DD-RSH-CAM gives Al-site Ru in YAl3N4 [Cm] (an ordered alloy, on the 2a site with 4 N neighbours at a mean 1.95 Å) a dNN(Ru–N) at q = +3 of 1.82 Å, an off-center displacement of Ru (charge state +3) of 0.18 Å, a dNN(Ru–N) at q = +2 of 1.89 Å, an off-center displacement of Ru (charge state +2) of 0.18 Å, a dNN(Ru–N) at q = +1 of 1.93 Å and an off-center displacement of Ru (charge state +1) of 0.15 Å.
hybrid DFT (HSE06) predicts that Ru on Al's site in ScAl7N8 [Cm] (an ordered alloy, on the 2a site with 4 N neighbours at a mean 1.91 Å) has a dNN(Ru–N) at q = 0 of 2.00 Å, an off-center displacement of Ru (charge state 0) of 0.35 Å, a dNN(Ru–N) at q = -1 of 2.10 Å, an off-center displacement of Ru (charge state -1) of 0.10 Å, a dNN(Ru–N) at q = -2 of 2.19 Å and an off-center displacement of Ru (charge state -2) of 0.27 Å.
DD-RSH-CAM gives Ru on Al's site in GaAl7N8 [Cm] (an ordered alloy, on the 4b site with 4 N neighbours at a mean 1.89 Å) a dNN(Ru–N) at q = 0 of 2.01 Å, an off-center displacement of Ru (charge state 0) of 0.17 Å, a dNN(Ru–N) at q = -1 of 2.14 Å, an off-center displacement of Ru (charge state -1) of 0.07 Å, a dNN(Ru–N) at q = -2 of 2.21 Å and an off-center displacement of Ru (charge state -2) of 0.20 Å.